First-principles data

With r²SCAN, we obtain for the (101) face of IrLaGe (I4$_1$md, no. 109) (outermost layer La, subsurface Ge) a work function of 2.85 eV.
With r²SCAN+rVV10, we obtain for a neutral Ni vacancy (V$_\text{Ni}$) in NiNbTe$_5$ (Cmcm, no. 63) (Ni-rich growth conditions) a unrelaxed formation energy of 1.65 eV and a change of net moment of 0.0 μB.
Calculations on the (100) face of TiSiO$_4$ (F$\bar{4}$3m, no. 216) (outermost layer a half layer of O, subsurface Ti, from the bulk band edges) with r²SCAN yield an electron affinity of 3.16 eV.
Calculations on an O vacancy (V$_\text{O}$) in TiZr$_4$Pb$_5$O$_{15}$ (Cm, no. 8) (4b position, fractional coordinates 0.16, 0.24, 0.12, optimal growth conditions for forming the defect) with r²SCAN with HSE06 band edges (remark: further charges may be stable) yield a formation energy with Fermi level in mid gap of 0.87 eV.
Calculations on the (10-14) surface of Pb3(AsO4)2 (R-3m) (ending in O over 2 O, As and Pb, from the bulk band edges) with HSE yield an electron affinity of 3.62 eV.
With r²SCAN, we obtain for a neutral Cu vacancy (V$_\text{Cu}$) in Cu$_5$Pt$_2$ (C2/m, no. 12) (Wyckoff 4i, x = 0.42, y = 0, z = 0.3, copper-rich growth) a defect formation energy of 1.24 eV.
Calculations on Mg on Si's site next to interstitial F in α-quartz SiO2 (P3221) with PBE0 (remark: Mg_Si–F_i(-1) can rearrange into a lower defect; Mg_Si–F_i can rearrange into a lower defect; the host may rearrange around Mg_Si(0); F_i can rearrange into a lower defect) yield a binding energy (positive if they attract) (Mg_Si(0) + F_i(-1) → Mg_Si–F_i(-1)) of 1.58 eV.
With r²SCAN with HSE06 band edges, we obtain for Sc on the Hf site (Sc$_\text{Hf}$) in HfAg$_3$F$_7$ (Cm, no. 8) (remark: further charges may be stable) a zero phonon line (electron capture at charge 0) of 1.45 eV, a relaxation energy (electron capture at charge 0) of 1.32 eV, a mean phonon energy (electron capture at charge 0) of 42 meV and a classical barrier to nonradiative capture (electron capture at charge 0) of 0.00 eV.
With r²SCAN, we obtain for the (130) surface of BaCoOS (Cmcm) (ending in Co over Ba, from the bulk band edges) an ionization energy of 3.62 eV.
Calculations on a dilute Al impurity in YB$_{12}$ (Fm$\bar{3}$m, no. 225) with r²SCAN (remark: it replaces Y) yield a heat of solution at saturation of 3.23 eV, a change of volume of -3.0 Å³ per solute atom and a strongest binding with a neighbouring vacancy of 0.80 eV.
With HSE, we obtain for the (100) face of Ga$_2$GeO$_4$ (Ama2, no. 40) (outermost layer O, subsurface Ga, from the bulk band edges) an electron affinity of 2.56 eV.
With r²SCAN+rVV10, we obtain for the (0001) face of ZnKSb (P6$_3$/mmc, no. 194) (outermost layer a half layer of K, subsurface ZnSb, from the bulk band edges) (remark: The ionisation energy lies outside the usual range, so it may be wrong) an electron affinity of 0.38 eV.
With r²SCAN with HSE06 band edges, we obtain for a K-for-Ba substitution in BaClNO₃ (#62) (remark: further charges may be stable) a zero phonon line (electron capture at charge 0) of 3.10 eV, a relaxation energy (electron capture at charge 0) of 1.64 eV, a mean phonon energy (electron capture at charge 0) of 30 meV, a lower bound on the Huang Rhys factor (electron capture at charge 0) of 55.0, a classical barrier to nonradiative capture (electron capture at charge 0) of 0.33 eV and an emission peak if radiative (electron capture at charge 0) of 1.46 eV.
Calculations on the (0001) face of SnBi$_6$Te$_{10}$ (R$\bar{3}$m, no. 166) (outermost layer Te, subsurface Bi, Te, Bi, Te, Te, Bi, Te and Sn) with r²SCAN+rVV10 yield an outer atoms move out from slab middle (Te) of 0.01 Å.
With r²SCAN, we obtain for the (10$\bar{1}$0) face of 1H-AlCaSi (outermost layer a half layer of Ca, subsurface Al and, on the other side, outermost layer a half layer of Ca, subsurface Si) a mean surface energy of 1.10 J/m² and a mean tensile surface stress averaged over directions of 0.9 N/m.
With r²SCAN, we obtain for vacancy-assisted diffusion of substitutional Pd on Pt sites in fcc Pt a migration barrier (in all three dimensions) of 1.18 eV, a top of the highest hop in which the guest moves of 1.03 eV, an activation energy of diffusion of 1.80 eV, a vacancy formation energy of 0.58 eV and a solute-vacancy binding energy (positive if they attract) of -0.03 eV.